Simulation summary

Crystal & Symmetry & Functional & Volume [Å³/atom] \\
\hline
Au4 In1 Mg1 Zn2 & R$\bar{3}$m, No. 166 & r2SCAN & 17 \\
NiRu2 & C2/c & r2SCAN & 13 \\
Bi5 Fe2 Hf4 & P2/m, No. 10 & r2SCAN+rVV10 & 27 \\
Ag8 Ba1 Zn4 & I4/mmm, No. 139 & r2SCAN & 18 \\
K2MnBr6 & P21/c & r2SCAN+U+rVV10 & 29 \\
Mo3 S2 Se2 & P1, No. 1 & r2SCAN & 20 \\
C$_{8}$H$_{16}$N$_{2}$O$_{2}$S$_{2}$ & P2$_{1}$/c, No. 14 & r2SCAN+rVV10 & 9 \\
Ca2 Ga1 La1 O1 & P4/mmm, No. 123 & r2SCAN & 23 \\
Hf1 In4 Ti5 & P4/mmm, No. 123 & r2SCAN & 19 \\
Ba3 Ca1 O9 Rh2 & P$\bar{3}$m1, No. 164 & r2SCAN & 14 \\
C1 Zn1 Zr2 & R$\bar{3}$m, No. 166 & r2SCAN & 17 \\
P1 Sc4 Se3 & Cmmm, No. 65 & r2SCAN & 20 \\
Cu2 Sr3 & R$\bar{3}$, No. 148 & r2SCAN & 33 \\
B1 Br1 Cd1 F4 & C2/m, No. 12 & r2SCAN+rVV10 & 16 \\
Cl6 Ga2 Pb1 & C2/c, No. 15 & r2SCAN+rVV10 & 29 \\
C$_{3}$H$_{10}$Cl$_{5}$Hg$_{2}$N & P$\bar{1}$, No. 2 & r2SCAN+rVV10 & 14 \\